{"formula": "Sn3O4", "sg": "P21/c", "case": "interstitial H", "xc": "the study of a defect in DD-RSH-CAM (with r2SCAN+rVV10's lattice and size correction)", "acceptor charge transition level (CTL) of the defect above EV in DD-RSH-CAM [eV]": 2.43, "deepest defect level from the nearest band edge (DD-RSH-CAM) [eV]": 0.48, "DD-RSH-CAM donor ionization energy of interstitial hydrogen (level below EC) [eV]": 0.48, "ΔE_form(H_i, q = +1, EF = E_VBM) from DD-RSH-CAM with a H2(g) reservoir [eV]": -0.76}
{"formula": "Ruddlesden-Popper Ba2ZrO4", "sg": "I4/mmm, No. 139", "case": "O_Ba", "xc": "the study of a defect in DD-RSH-CAM (with r2SCAN's lattice and size correction)", "acceptor charge transition level (CTL) of the defect above EV in DD-RSH-CAM [eV]": 0.95, "deepest defect level from the nearest band edge (DD-RSH-CAM) [eV]": 2.58}
{"formula": "BaSrO2", "sg": "R-3m", "case": "interstitial H", "xc": "the study of a defect in DD-RSH-CAM (on r2SCAN's structures)", "acceptor charge transition level (CTL) of the defect above EV in DD-RSH-CAM [eV]": 4.29, "deepest defect level from the nearest band edge (DD-RSH-CAM) [eV]": 1.09, "DD-RSH-CAM donor ionization energy of interstitial hydrogen (level below EC) [eV]": 1.09}
{"formula": "Ag2HgSnTe3S", "sg": "Cm", "case": "Ag on Hg's site", "xc": "the study of a defect in DD-RSH-CAM (with r2SCAN+rVV10's lattice and size correction)", "acceptor charge transition level (CTL) of the defect above EV in DD-RSH-CAM [eV]": 0.08, "deepest defect level from the nearest band edge (DD-RSH-CAM) [eV]": 0.08}